First-principles data

| Compound | Symmetry | System | Functional | E_strain [meV atom⁻¹] | Average of the two in-plane principal stresses (tension taken as positive) [GPa] |
|---|---|---|---|---|---|
| Cu3AuMg2 | No. 166 | (0001)-plane biaxial strain: +0.75% | EAM (force field) | 0.704 | 0.917 |